Relaxed structures from a DFT study of B on P's site in InAl3P4 (P-43m)

They can include metastable forms and reference structures, such as a clean host or a free molecule. Learned potentials proposed many of the starting structures, and made any amorphous part.

A periodic cell (Al18BIn6P23, charge -2), relaxed in r2SCAN:
48
Lattice="-5.5794 -5.5794 5.5794 -5.5794 5.5794 5.5794 -5.5794 0 -11.1589" pbc="T T T"
Al -8.338 -0.024 -8.353
P -7.003 1.486 -7.078
P -9.664 -1.489 -7.016
In -11.151 -0.043 -5.579
In -5.602 -0.019 -5.614
Al -8.354 2.792 -5.608
In -10.959 -5.396 -5.392
Al -8.535 -2.953 -5.4
B -9.685 -4.111 -4.112
P -12.585 -1.492 -4.093
P -7.054 -1.466 -4.145
P -9.706 1.459 -4.132
Al -10.969 -2.955 -2.957
Al -5.608 -2.78 -2.791
Al -13.928 -0.025 -2.772
Al -8.373 -0.016 -2.796
Al -2.777 0.016 -2.785
Al -11.182 2.791 -2.78
P -7.058 -4.14 -1.48
P -9.723 -1.464 -1.473
P -4.12 -1.458 -1.461
P -7.035 1.458 -1.462
P -9.682 4.147 -1.501
P -12.658 1.487 -1.434
Al -8.369 -2.78 -0.029
In -11.2 -0.017 -0.029
In -5.569 0.011 0.006
Al -8.396 2.803 -0.025
P -9.706 -4.128 1.437
P -9.725 1.455 1.441
P -7.04 4.117 1.447
P -7.031 -1.459 1.457
P -12.658 -1.432 1.475
P -4.105 1.458 1.466
Al -14.119 0.174 2.62
Al -11.174 -2.775 2.758
Al -5.573 -2.793 2.818
Al -8.376 0.009 2.779
Al -5.567 2.802 2.801
P -9.702 -1.462 4.118
P -7.03 1.448 4.124
P -7.001 -4.162 4.15
P -4.158 4.148 4.15
Al -8.332 -2.79 5.576
In -11.17 0.017 5.563
Al -8.35 2.801 5.592
P -9.694 1.449 7.039
P -6.998 4.15 6.995

A periodic cell (Al18BIn6P23), relaxed in r2SCAN with forces of up to 0.17 eV/Å left:
48
Lattice="-5.5794 -5.5794 5.5794 -5.5794 5.5794 5.5794 -5.5794 0 -11.1589" pbc="T T T"
P -7.005 -1.413 -9.636
Al -8.379 0.014 -8.306
P -9.69 -1.474 -7.008
P -7.028 1.467 -7.022
In -11.147 -0.009 -5.57
In -5.57 -0.018 -5.584
In -11.145 -5.485 -5.488
Al -8.464 -2.914 -5.491
Al -8.333 2.792 -5.546
P -12.611 -1.452 -4.112
P -7.048 -1.476 -4.133
P -9.696 1.46 -4.115
B -9.564 -4.018 -4.005
Al -11.129 -2.955 -2.949
Al -5.578 -2.785 -2.795
Al -13.91 0.026 -2.785
Al -8.356 -0.012 -2.798
Al -2.769 0.013 -2.769
Al -11.128 2.789 -2.743
P -7.049 -4.116 -1.479
P -9.699 -1.526 -1.534
P -9.664 4.145 -1.461
P -15.241 -1.376 -1.376
P -4.112 -1.443 -1.445
P -12.608 1.468 -1.441
P -7.025 1.454 -1.447
Al -8.365 -2.791 -0.015
In -11.157 -0.049 -0.041
In -5.566 0.023 0.021
Al -8.359 2.802 0.002
P -9.706 1.447 1.431
P -9.695 -4.116 1.466
P -12.607 -1.438 1.472
P -7.038 -1.443 1.454
P -4.119 1.484 1.497
P -7.018 4.147 1.47
Al -14.045 0.082 2.673
Al -11.16 -2.779 2.792
Al -5.564 -2.754 2.789
Al -8.368 0.022 2.79
Al -5.577 2.841 2.841
P -9.701 -1.44 4.123
P -7.023 1.472 4.144
P -7.015 -4.068 4.163
Al -8.385 -2.744 5.605
In -11.16 0.024 5.564
Al -8.34 2.824 5.595
P -9.694 1.473 7.038

A periodic cell (Al18BIn6P23, atomic moments summing to 1 μB), relaxed in r2SCAN with forces of up to 0.16 eV/Å left:
48
Lattice="-5.5794 -5.5794 5.5794 -5.5794 5.5794 5.5794 -5.5794 0 -11.1589" pbc="T T T"
P -7.027 -1.427 -9.684
Al -8.389 -0.033 -8.316
P -9.694 -1.536 -6.97
P -7.048 1.447 -7.034
In -5.585 -0.021 -5.6
Al -8.371 2.794 -5.586
Al -8.38 -2.959 -5.47
In -11.102 -5.435 -5.434
B -9.693 -4.058 -4.087
P -7.036 -1.484 -4.129
P -9.705 1.45 -4.131
Al -11.139 -2.939 -2.912
Al -13.94 -0.005 -2.789
Al -8.373 -0.021 -2.807
Al -2.778 0.005 -2.778
Al -11.15 2.797 -2.793
Al -5.591 2.794 -2.802
P -7.042 -4.108 -1.49
P -9.707 -1.522 -1.524
P -4.114 -1.449 -1.452
P -12.598 1.447 -1.461
P -7.042 1.45 -1.468
P -9.681 4.189 -1.532
P -15.295 -1.389 -1.397
In -11.133 -0.042 -0.054
Al -8.373 -2.792 -0.017
In -5.581 0.011 0.006
Al -8.366 2.824 -0.04
P -12.611 -1.442 1.428
P -9.699 1.462 1.411
P -9.704 -4.129 1.452
P -7.038 -1.457 1.452
P -4.132 1.454 1.495
P -7.035 4.136 1.452
Al -13.965 0.115 2.636
Al -5.579 -2.791 2.797
Al -8.371 0.015 2.774
Al -11.139 2.797 2.781
Al -5.585 2.823 2.823
P -9.707 -1.454 4.108
P -7.033 1.454 4.13
P -7.028 -4.112 4.155
Al -8.391 -2.781 5.59
In -11.166 0.003 5.556
In -5.581 -0.025 5.581
Al -8.352 2.806 5.581
P -7.042 -1.473 7.037
P -9.701 1.461 7.026

A periodic cell (Al18BIn6P23, charge +2), relaxed in r2SCAN with forces of up to 0.13 eV/Å left:
48
Lattice="-5.5794 -5.5794 5.5794 -5.5794 5.5794 5.5794 -5.5794 0 -11.1589" pbc="T T T"
P -6.912 1.452 -7.208
In -5.523 0.044 -5.691
Al -8.349 2.705 -5.713
Al -8.584 -2.704 -5.441
P -9.744 1.451 -4.167
P -7.076 -1.404 -4.097
P -4.103 1.369 -4.081
B -8.735 -2.492 -3.116
Al -11.047 -2.695 -2.98
Al -8.363 0.154 -2.786
Al -11.293 2.709 -2.783
Al -5.585 2.726 -2.801
Al -2.73 -0.038 -2.685
P -7.684 -3.87 -2.099
P -4.159 -1.534 -1.484
P -9.65 -1.414 -1.478
P -9.789 3.984 -1.473
P -6.994 1.44 -1.405
P -12.814 1.477 -1.352
Al -8.434 -2.85 0.011
In -5.562 -0.083 0.017
In -11.312 0.029 -0.009
Al -8.394 2.741 -0.018
In -16.357 0.02 0.367
P -12.614 -1.598 1.373
P -7.034 -1.566 1.433
P -9.726 1.374 1.405
P -7.096 4.096 1.443
P -4.13 1.412 1.454
Al -14.271 -0.259 2.46
Al -8.366 -0.069 2.728
Al -2.746 -0.054 2.735
Al -11.168 2.75 2.701
Al -5.6 -2.859 2.838
Al -5.595 2.748 2.779
P -7.084 1.418 4.049
P -9.665 -1.539 4.067
P -4.155 -1.445 4.114
P -4.162 4.08 4.122
P -6.878 -4.246 4.284
In -5.622 0.024 5.517
Al -8.355 2.762 5.525
Al -8.321 -2.876 5.584
In -10.934 -0.268 5.767
P -7.043 -1.424 6.994
P -9.696 1.458 7.022
P -7.024 4.08 6.983
Al -8.417 -0.05 8.406

A periodic cell (Al18BIn6P23, charge +2, atomic moments summing to 0.9 μB), relaxed in r2SCAN with forces of up to 0.17 eV/Å left:
48
Lattice="-5.5794 -5.5794 5.5794 -5.5794 5.5794 5.5794 -5.5794 0 -11.1589" pbc="T T T"
P -6.395 -0.814 -9.319
Al -8.332 0.183 -8.326
P -7.108 1.516 -6.838
Al -8.115 -2.532 -5.953
In -11.114 -0.008 -5.567
In -5.601 -0.012 -5.519
Al -8.389 2.89 -5.472
P -12.518 -1.553 -4.175
P -7.126 -1.515 -4.124
P -9.7 1.47 -4.117
B -10.632 -5.038 -3.479
Al -8.419 -0.011 -2.777
Al -2.784 0.007 -2.847
Al -11.204 -2.981 -2.743
Al -11.001 2.826 -2.717
P -4.172 -1.439 -1.551
P -12.558 1.435 -1.567
P -7.128 -4.121 -1.495
P -9.75 -1.529 -1.517
P -15.189 -1.436 -1.51
P -7.045 1.437 -1.471
P -9.658 4.053 -1.246
Al -8.413 -2.791 -0.021
In -11.167 -0.047 -0.018
In -5.57 0.012 -0.025
Al -8.29 2.724 0.09
P -7.044 -1.445 1.376
P -4.098 1.483 1.404
P -9.74 -4.094 1.473
P -12.691 -1.342 1.524
P -9.712 1.407 1.453
P -6.99 4.137 1.469
Al -5.584 -2.757 2.662
Al -8.367 -0.042 2.75
Al -11.212 2.724 2.738
Al -11.209 -2.75 2.798
Al -5.528 2.823 2.761
Al -14.149 -0.013 2.878
P -7.036 -4.057 4.02
P -4.133 -1.396 3.986
P -9.701 -1.449 4.104
P -6.958 1.409 4.058
Al -8.593 2.542 5.227
In -5.364 -5.336 5.3
Al -8.357 -2.769 5.531
In -11.204 -0.006 5.501
P -9.661 1.449 6.978
Al -8.279 -0.052 8.252

A periodic cell (Al18BIn6P23, charge +4), relaxed in r2SCAN with forces of up to 0.21 eV/Å left:
48
Lattice="-5.5794 -5.5794 5.5794 -5.5794 5.5794 5.5794 -5.5794 0 -11.1589" pbc="T T T"
P -6.982 1.456 -7.135
Al -8.274 -2.622 -5.807
Al -8.376 2.734 -5.657
In -5.608 0.041 -5.632
P -12.564 -1.495 -4.164
P -9.72 1.44 -4.194
P -4.189 1.395 -4.087
P -7.239 -1.608 -3.985
Al -11.024 -2.782 -2.885
B -8.703 -2.781 -2.928
Al -11.182 2.73 -2.861
Al -2.826 -0.028 -2.773
Al -8.393 0.147 -2.766
Al -5.587 2.761 -2.767
P -7.438 -3.932 -1.776
P -4.152 -1.495 -1.474
P -9.606 -1.445 -1.464
P -12.654 1.409 -1.508
P -7.018 1.466 -1.429
P -9.823 3.997 -1.392
In -11.255 0.018 0.004
In -5.594 -0.049 -0.013
Al -8.38 2.725 0.023
Al -8.431 -2.796 0.12
P -12.62 -1.547 1.395
P -9.712 1.373 1.423
P -4.155 1.445 1.411
P -7.102 4.131 1.434
P -7.03 -1.492 1.46
P -1.488 -1.482 1.47
Al -2.803 0.031 2.731
Al -5.603 2.762 2.741
Al -5.572 -2.812 2.759
Al -8.348 -0.024 2.772
Al -11.099 2.73 2.757
Al -13.8 -0.392 3.02
P -7.062 -4.091 4.09
P -9.703 -1.459 4.074
P -4.163 -1.417 4.064
P -7.055 1.458 4.081
In -5.817 5.33 5.32
In -5.623 0.006 5.527
Al -8.376 2.772 5.527
Al -8.388 -2.798 5.583
In -11.046 -0.142 5.689
P -9.694 1.461 7.006
Al -8.366 -0.053 8.299
P -9.673 -1.486 9.644

A periodic cell (Al18BIn6P23, charge -1, atomic moments summing to 0.5 μB), relaxed in r2SCAN:
48
Lattice="-5.5794 -5.5794 5.5794 -5.5794 5.5794 5.5794 -5.5794 0 -11.1589" pbc="T T T"
P -7.019 -1.419 -9.685
Al -8.381 -0.009 -8.329
P -7.026 1.464 -7.051
P -9.696 -1.484 -7.011
In -11.157 -0.019 -5.577
In -5.583 -0.021 -5.602
Al -8.356 2.794 -5.584
Al -8.489 -2.93 -5.456
In -11.067 -5.399 -5.39
B -9.624 -4.086 -4.087
P -12.612 -1.469 -4.115
P -7.049 -1.47 -4.145
P -9.704 1.457 -4.126
Al -11.084 -2.969 -2.972
Al -5.595 -2.785 -2.801
Al -13.93 0.001 -2.778
Al -8.369 -0.02 -2.803
Al -2.779 0.015 -2.774
Al -11.163 2.79 -2.769
P -7.053 -4.13 -1.484
P -9.714 -1.518 -1.526
P -4.121 -1.452 -1.455
P -7.042 1.453 -1.456
P -9.678 4.144 -1.49
P -15.293 -1.382 -1.386
P -12.628 1.466 -1.442
In -11.169 -0.048 -0.052
Al -8.37 -2.791 -0.028
In -5.58 0.012 0.01
Al -8.382 2.806 -0.014
P -9.718 1.446 1.427
P -9.705 -4.12 1.452
P -7.045 -1.451 1.455
P -12.63 -1.442 1.458
P -4.134 1.472 1.485
P -7.035 4.134 1.461
Al -14.069 0.12 2.64
Al -11.176 -2.781 2.775
Al -5.582 -2.78 2.803
Al -8.381 0.015 2.785
Al -5.579 2.834 2.835
P -9.714 -1.452 4.119
P -7.038 1.462 4.133
P -7.022 -4.114 4.162
Al -8.379 -2.769 5.589
In -11.173 0.018 5.563
Al -8.354 2.814 5.595
P -9.704 1.458 7.036

A periodic cell (Al18BIn6P23, charge +1, atomic moments summing to 1.5 μB), relaxed in r2SCAN:
48
Lattice="-5.5794 -5.5794 5.5794 -5.5794 5.5794 5.5794 -5.5794 0 -11.1589" pbc="T T T"
P -7.011 -1.422 -9.685
Al -8.358 0.009 -8.35
P -9.698 -1.466 -7.011
P -7.02 1.455 -7.023
Al -8.386 -2.816 -5.552
In -11.158 0.007 -5.575
In -5.576 -0.011 -5.567
Al -8.364 2.806 -5.569
In -11.079 -5.502 -5.498
B -9.667 -4.086 -4.081
P -12.597 -1.463 -4.115
P -7.052 -1.475 -4.102
P -9.701 1.461 -4.121
Al -11.137 -2.82 -2.808
Al -13.941 0.009 -2.782
Al -8.363 0.018 -2.787
Al -2.779 0.007 -2.762
Al -11.148 2.805 -2.785
P -7.049 -4.107 -1.468
P -9.677 -1.478 -1.478
P -7.03 1.467 -1.45
P -9.7 4.149 -1.464
P -15.272 -1.423 -1.428
P -4.12 -1.445 -1.445
P -12.617 1.461 -1.443
Al -8.364 -2.789 0.015
In -11.149 -0.009 -0.016
In -5.575 0.014 0.014
Al -8.348 2.808 0.003
P -9.693 1.457 1.441
P -9.703 -4.122 1.473
P -7.028 -1.452 1.464
P -12.616 -1.43 1.453
P -4.118 1.474 1.483
P -7.031 4.154 1.463
Al -11.157 -2.774 2.807
Al -5.572 -2.781 2.799
Al -13.968 0.039 2.763
Al -8.358 0.012 2.792
Al -11.143 2.79 2.794
Al -5.591 2.813 2.807
P -9.689 -1.448 4.128
P -7.03 1.467 4.136
P -7.002 -4.116 4.161
Al -8.364 -2.782 5.592
In -11.146 0.002 5.575
Al -8.353 2.813 5.578
P -9.691 1.472 7.038

A periodic cell (Al18BIn6P23, charge +3, atomic moments summing to 0.4 μB), relaxed in r2SCAN with forces of up to 0.13 eV/Å left:
48
Lattice="-5.5794 -5.5794 5.5794 -5.5794 5.5794 5.5794 -5.5794 0 -11.1589" pbc="T T T"
P -6.962 1.44 -7.179
In -5.56 0.04 -5.681
Al -8.38 2.705 -5.694
Al -8.539 -2.73 -5.501
P -9.754 1.445 -4.173
P -7.102 -1.454 -4.075
P -4.134 1.367 -4.097
B -8.682 -2.592 -3.092
Al -11.101 -2.739 -2.958
Al -8.371 0.147 -2.798
Al -11.271 2.71 -2.802
Al -5.58 2.719 -2.793
Al -2.769 -0.044 -2.727
P -7.586 -3.898 -2.012
P -9.636 -1.472 -1.528
P -4.155 -1.524 -1.484
P -7.006 1.437 -1.422
P -12.776 1.462 -1.389
P -9.804 3.975 -1.441
Al -8.43 -2.852 0.034
In -5.573 -0.074 0.005
In -11.282 0.025 -0.032
Al -8.375 2.729 -0.006
In -16.593 -0.019 0.149
P -12.589 -1.608 1.348
P -7.043 -1.544 1.426
P -9.712 1.361 1.394
P -4.146 1.422 1.447
P -7.093 4.109 1.434
Al -14.024 -0.357 2.708
Al -8.359 -0.06 2.737
Al -2.791 -0.041 2.749
Al -11.126 2.74 2.707
Al -5.606 -2.839 2.805
Al -5.608 2.758 2.772
P -9.69 -1.511 4.06
P -4.166 -1.459 4.113
P -7.079 1.428 4.056
P -4.138 4.094 4.104
P -6.973 -4.186 4.198
In -5.628 0.013 5.512
Al -8.357 2.768 5.519
Al -8.367 -2.849 5.576
In -10.951 -0.228 5.751
P -7.047 -1.442 6.981
P -9.692 1.471 7.021
P -7.052 4.087 7.019
Al -8.399 -0.04 8.373

A periodic cell (Al18BIn6P23, charge +4), relaxed in r2SCAN with forces of up to 0.16 eV/Å left:
48
Lattice="-5.5794 -5.5794 5.5794 -5.5794 5.5794 5.5794 -5.5794 0 -11.1589" pbc="T T T"
P -7.163 1.331 -6.996
P -9.7 -1.619 -6.943
In -5.485 -0.021 -5.722
Al -8.459 2.739 -5.585
Al -8.273 -2.929 -5.523
P -9.754 1.402 -4.154
P -6.996 -1.562 -4.058
B -8.198 -3.097 -3.13
Al -8.343 0.042 -2.876
Al -2.772 -0.016 -2.845
Al -5.573 2.741 -2.844
Al -11.135 2.783 -2.843
Al -11.609 -2.604 -2.571
P -9.446 -1.92 -1.928
P -7.002 -4.035 -1.629
P -9.632 4.185 -1.645
P -4.034 -1.462 -1.473
P -12.588 1.402 -1.525
P -7.014 1.416 -1.524
In -5.59 -0.065 -0.066
Al -8.302 2.826 -0.143
Al -8.332 -2.875 0.019
In -11.178 0.052 0.008
P -12.577 -1.519 1.332
P -9.579 1.421 1.315
P -9.721 -4.188 1.408
P -7.028 -1.501 1.41
P -4.17 1.369 1.443
P -7.044 4.122 1.383
Al -13.815 0.058 2.606
Al -8.319 -0.04 2.738
Al -5.609 2.74 2.727
Al -10.918 2.772 2.734
Al -5.587 -2.824 2.77
Al -2.891 -0.106 2.795
P -9.693 -1.501 4.024
P -7.074 -4.104 4.088
P -7.024 1.409 4.09
P -4.121 4.101 4.08
In -5.867 5.318 5.329
In -11.071 -0.125 5.549
In -5.588 -0.063 5.536
Al -8.352 2.725 5.546
Al -8.459 -2.864 5.564
P -7.146 -1.453 6.957
P -9.756 1.456 6.973
P -7.077 4.071 7.069
Al -8.442 0.014 8.305

A periodic cell (Al18BIn6P23, charge +4), relaxed in r2SCAN with forces of up to 0.12 eV/Å left:
48
Lattice="-5.5794 -5.5794 5.5794 -5.5794 5.5794 5.5794 -5.5794 0 -11.1589" pbc="T T T"
P -7.189 1.377 -6.998
P -9.744 -1.562 -6.923
In -5.552 0.032 -5.679
Al -8.512 2.747 -5.57
Al -8.398 -2.869 -5.419
P -9.809 1.435 -4.12
P -7.009 -1.452 -4.035
B -8.339 -2.928 -3.152
Al -2.82 0.004 -2.799
Al -8.37 0.107 -2.838
Al -5.597 2.746 -2.811
Al -11.228 2.768 -2.794
Al -11.64 -2.542 -2.555
P -9.54 -1.782 -1.827
P -7.186 -3.976 -1.732
P -7.049 1.46 -1.469
P -9.738 4.111 -1.527
P -4.095 -1.451 -1.445
P -12.696 1.451 -1.445
Al -8.357 2.807 -0.051
Al -8.399 -2.841 0.043
In -5.628 -0.04 -0.031
In -11.214 0.056 -0.022
P -12.587 -1.549 1.327
P -9.748 -4.166 1.44
P -7.074 -1.482 1.431
P -9.654 1.413 1.363
P -7.091 4.157 1.42
P -1.537 -1.478 1.518
P -4.208 1.4 1.469
Al -10.99 2.811 2.733
Al -5.637 -2.781 2.813
Al -13.771 -0.215 2.822
Al -2.928 -0.072 2.82
Al -8.363 -0.02 2.765
Al -5.647 2.772 2.753
P -7.123 -4.07 4.129
P -9.747 -1.459 4.056
P -7.074 1.445 4.107
P -4.172 4.128 4.112
In -5.894 5.365 5.378
Al -8.506 -2.818 5.602
In -11.103 -0.079 5.606
In -5.634 -0.019 5.551
Al -8.392 2.761 5.571
P -7.195 -1.394 6.984
P -9.798 1.508 7.012
Al -8.495 0.053 8.352

A periodic cell (Al18BIn6P23, charge +3, atomic moments summing to 0.4 μB), relaxed in r2SCAN with forces of up to 0.12 eV/Å left:
48
Lattice="-5.5794 -5.5794 5.5794 -5.5794 5.5794 5.5794 -5.5794 0 -11.1589" pbc="T T T"
P -7.076 -1.488 -9.656
P -7.032 1.456 -7.088
P -9.687 -1.484 -6.961
In -5.455 0.122 -5.701
Al -8.404 2.729 -5.608
Al -8.39 -2.635 -5.322
P -6.871 -1.252 -4.195
P -9.738 1.463 -4.124
B -9.046 -3.061 -3.069
Al -11.23 -2.793 -2.857
Al -8.246 0.128 -2.866
Al -13.947 0.043 -2.765
Al -2.802 -0.001 -2.788
Al -11.215 2.736 -2.762
P -7.527 -3.863 -2.007
P -9.516 -1.495 -1.633
P -15.257 -1.46 -1.478
P -4.133 -1.495 -1.501
P -6.969 1.499 -1.455
P -9.723 4.043 -1.459
P -12.733 1.514 -1.346
In -11.174 -0.02 -0.145
Al -8.325 -2.754 0.023
In -5.543 -0.008 -0.038
Al -8.354 2.742 -0.008
P -12.512 -1.576 1.316
P -9.622 -4.105 1.425
P -6.971 -1.453 1.441
P -9.699 1.375 1.37
P -7.075 4.129 1.444
P -4.119 1.44 1.453
Al -11.128 2.829 2.624
Al -8.328 0.006 2.739
Al -11.09 -2.831 2.76
Al -5.558 -2.764 2.821
Al -2.818 -0.017 2.817
Al -5.583 2.768 2.761
Al -13.683 -0.438 2.933
P -7.051 -4.079 4.13
P -9.672 -1.444 4.062
P -7.042 1.466 4.093
In -5.819 5.343 5.377
In -5.586 0.026 5.539
Al -8.376 2.783 5.534
Al -8.383 -2.772 5.616
In -10.976 -0.176 5.737
P -7.038 -1.399 7.019
P -9.705 1.498 7.035

A periodic cell (Al18BIn6P23, charge +2, atomic moments summing to 1.1 μB), relaxed in r2SCAN with forces of up to 0.22 eV/Å left:
48
Lattice="-5.5794 -5.5794 5.5794 -5.5794 5.5794 5.5794 -5.5794 0 -11.1589" pbc="T T T"
Al -8.344 0.007 -8.375
P -7.015 1.44 -7.036
Al -8.344 -2.746 -5.635
In -5.559 0.007 -5.564
Al -8.373 2.765 -5.583
In -11.098 -5.494 -5.524
B -10.031 -3.612 -4.485
P -7.028 -1.482 -4.116
P -9.684 1.438 -4.121
P -12.568 4.147 -4.112
Al -11.217 -2.747 -2.804
Al -8.348 -0.008 -2.791
Al -2.753 -0.037 -2.768
Al -5.527 2.74 -2.775
Al -11.139 2.764 -2.805
P -7.033 -4.113 -1.478
P -9.679 -1.496 -1.49
P -4.11 -1.467 -1.452
P -12.61 1.447 -1.454
P -7.014 1.441 -1.456
P -15.265 -1.424 -1.42
P -9.713 4.075 -1.417
Al -8.373 -2.806 0.01
In -11.123 0.003 -0.027
In -5.563 -0.008 0.003
Al -8.322 2.75 0.031
P -12.538 -1.517 1.407
P -7.028 -1.467 1.436
P -9.66 -4.158 1.47
P -9.673 1.423 1.455
P -4.12 1.455 1.475
P -7.006 4.132 1.451
Al -5.582 -2.794 2.762
Al -8.34 -0.022 2.791
Al -11.114 2.775 2.765
Al -5.575 2.805 2.803
Al -13.628 -0.336 3.068
P -7.019 -4.099 4.137
P -9.689 -1.462 4.113
P -4.155 -1.451 4.106
P -7.025 1.461 4.11
Al -8.388 -2.792 5.582
In -11.112 -0.008 5.587
In -5.581 0.031 5.568
Al -8.329 2.803 5.562
P -7.055 -1.432 6.999
P -9.677 1.477 7.023
Al -8.378 0.018 8.374

A periodic cell (Al18BIn6P23, charge +2, atomic moments summing to 1 μB), relaxed in r2SCAN with forces of up to 0.21 eV/Å left:
48
Lattice="-5.5794 -5.5794 5.5794 -5.5794 5.5794 5.5794 -5.5794 0 -11.1589" pbc="T T T"
P -7.043 -1.474 -9.645
P -7.028 1.415 -7.017
Al -8.364 -2.784 -5.621
In -5.574 -0.036 -5.572
Al -8.361 2.745 -5.552
P -7.067 -1.507 -4.092
P -9.716 1.431 -4.117
B -9.466 -3.912 -3.86
Al -11.205 -2.786 -2.76
Al -8.374 -0.002 -2.789
Al -2.797 -0.035 -2.779
Al -11.155 2.753 -2.772
Al -5.579 2.759 -2.766
P -7.059 -4.124 -1.478
P -9.67 -1.507 -1.472
P -7.043 1.433 -1.452
P -9.719 4.1 -1.455
P -15.23 -1.477 -1.441
P -4.124 -1.48 -1.449
P -12.633 1.418 -1.447
Al -8.37 -2.824 0.028
In -11.175 -0.035 -0.001
In -5.595 -0.029 0
Al -8.362 2.761 0.001
P -9.699 1.416 1.439
P -9.713 -4.153 1.474
P -12.613 -1.485 1.453
P -7.043 -1.481 1.465
P -4.142 1.426 1.47
P -7.048 4.109 1.463
Al -5.586 -2.806 2.783
Al -13.923 -0.068 2.817
Al -8.369 -0.022 2.794
Al -2.811 -0.004 2.812
Al -11.136 2.758 2.784
Al -5.601 2.768 2.791
P -7.04 -4.108 4.148
P -9.701 -1.481 4.12
P -4.152 -1.478 4.134
P -7.041 1.442 4.128
In -5.698 5.427 5.47
Al -8.403 -2.805 5.608
In -11.156 -0.054 5.581
In -5.594 -0.006 5.587
Al -8.374 2.767 5.572
P -7.037 -1.476 7.034
P -9.721 1.441 7.026
Al -8.375 -0.005 8.352

A periodic cell (Al18BIn6P23, charge +2), relaxed in r2SCAN with forces of up to 0.30 eV/Å left:
48
Lattice="-5.5794 -5.5794 5.5794 -5.5794 5.5794 5.5794 -5.5794 0 -11.1589" pbc="T T T"
P -7.051 -1.484 -9.629
Al -8.399 -0.016 -8.321
P -9.694 -1.538 -6.971
P -7.073 1.418 -6.983
Al -8.292 -2.907 -5.562
In -5.585 -0.027 -5.578
Al -8.385 2.744 -5.538
P -12.616 -1.499 -4.096
P -7.047 -1.502 -4.097
P -9.717 1.412 -4.121
B -9.556 -3.79 -3.878
Al -11.188 -2.876 -2.751
Al -8.385 -0.022 -2.782
Al -2.805 -0.014 -2.782
Al -11.129 2.749 -2.788
Al -5.587 2.76 -2.768
P -7.085 -4.079 -1.503
P -9.7 -1.499 -1.463
P -12.58 1.416 -1.478
P -7.047 1.43 -1.456
P -9.709 4.141 -1.486
P -15.237 -1.47 -1.447
P -4.115 -1.466 -1.435
Al -8.399 -2.795 0.031
In -11.137 -0.03 -0.011
In -5.589 -0.021 0.012
Al -8.352 2.777 -0.004
P -12.599 -1.484 1.431
P -9.7 1.442 1.441
P -9.72 -4.153 1.472
P -7.043 -1.478 1.472
P -4.13 1.426 1.481
P -7.048 4.121 1.463
Al -5.573 -2.789 2.793
Al -13.869 -0.064 2.785
Al -8.364 0.001 2.786
Al -11.117 2.788 2.783
Al -5.594 2.761 2.788
P -7.05 -4.09 4.137
P -9.697 -1.475 4.106
P -7.031 1.436 4.144
In -5.787 5.362 5.398
Al -8.402 -2.79 5.62
In -11.167 -0.055 5.562
In -5.593 -0.051 5.591
Al -8.378 2.762 5.584
P -9.734 1.445 7.026
Al -8.369 -0.001 8.345

A periodic cell (Al18BIn6P23, charge +2, atomic moments summing to 0.9 μB), relaxed in r2SCAN with forces of up to 0.12 eV/Å left:
48
Lattice="-5.5794 -5.5794 5.5794 -5.5794 5.5794 5.5794 -5.5794 0 -11.1589" pbc="T T T"
P -7.052 -1.479 -9.668
Al -8.359 -0.006 -8.33
P -6.952 1.477 -7.12
P -9.668 -1.5 -6.962
In -5.534 0.068 -5.638
Al -8.328 2.746 -5.63
Al -8.329 -2.778 -5.408
P -9.7 1.478 -4.159
P -12.513 -1.473 -4.119
P -6.975 -1.313 -4.137
B -8.88 -3.739 -3.336
Al -5.55 -2.7 -2.878
Al -10.96 -2.769 -2.775
Al -2.795 0.024 -2.8
Al -8.337 0.093 -2.796
Al -11.182 2.736 -2.787
P -7.425 -3.907 -1.871
P -15.225 -1.456 -1.49
P -4.121 -1.436 -1.467
P -9.671 -1.312 -1.429
P -12.698 1.478 -1.428
P -7 1.5 -1.446
P -9.754 4.047 -1.434
Al -8.412 -2.696 0.005
In -5.563 0.025 -0.008
In -11.207 0.062 -0.018
Al -8.365 2.769 0.008
P -9.667 -4.099 1.432
P -12.555 -1.526 1.383
P -6.994 -1.452 1.442
P -9.714 1.458 1.449
P -7.06 4.163 1.426
P -4.103 1.45 1.47
Al -11.117 -2.802 2.785
Al -5.533 -2.768 2.786
Al -13.961 -0.302 2.75
Al -8.346 0.014 2.755
Al -5.573 2.801 2.75
P -7.031 -4.066 4.121
P -9.673 -1.44 4.09
P -7.029 1.478 4.089
In -5.772 5.367 5.376
In -11.176 -0.037 5.516
In -5.574 0.023 5.539
Al -8.373 2.793 5.537
Al -8.355 -2.759 5.631
P -9.729 1.458 6.969
Al -8.338 -0.002 8.32

A periodic cell (Al18BIn6P23, charge +4), relaxed in r2SCAN with forces of up to 0.16 eV/Å left:
48
Lattice="-5.5794 -5.5794 5.5794 -5.5794 5.5794 5.5794 -5.5794 0 -11.1589" pbc="T T T"
P -6.952 1.479 -7.164
In -5.575 0.054 -5.672
Al -8.361 2.733 -5.659
Al -8.425 -2.664 -5.559
P -9.717 1.461 -4.174
P -12.63 4.096 -4.104
P -7.098 -1.462 -4.017
B -8.683 -2.669 -3.096
Al -11.077 -2.677 -2.903
Al -2.803 -0.009 -2.781
Al -8.337 0.185 -2.779
Al -11.194 2.733 -2.816
Al -5.539 2.748 -2.791
P -7.498 -3.869 -1.933
P -4.118 -1.487 -1.475
P -9.57 -1.444 -1.526
P -12.705 1.482 -1.41
P -6.979 1.49 -1.419
P -9.776 4.003 -1.407
In -11.233 0.044 -0.024
In -5.566 -0.046 -0.015
Al -8.354 2.74 0.026
Al -8.395 -2.808 0.064
P -12.558 -1.569 1.363
P -7.014 -1.495 1.439
P -9.684 1.379 1.413
P -4.125 1.439 1.418
P -7.072 4.144 1.438
P -9.723 -4.18 1.456
Al -11.073 2.76 2.734
Al -5.574 2.763 2.735
Al -5.559 -2.78 2.785
Al -8.322 -0.02 2.756
Al -2.782 0.021 2.751
Al -13.734 -0.435 2.994
P -7.037 -4.087 4.107
P -9.671 -1.461 4.063
P -4.128 -1.417 4.113
P -7.041 1.474 4.068
In -5.801 5.327 5.332
In -5.603 0.04 5.514
Al -8.358 2.774 5.532
Al -8.369 -2.791 5.592
In -10.96 -0.176 5.732
P -7.013 -1.415 6.987
P -9.685 1.489 7.025
Al -8.359 0.01 8.351
P -9.66 -1.477 9.648
